crystal & symmetry & case & functional & computed band gap [eV] \\
\hline
Tl₂Cu₂ZrS₄ & C2/m, No. 12 & (010) face, 7.4 Å film & LDA & 1.36 \\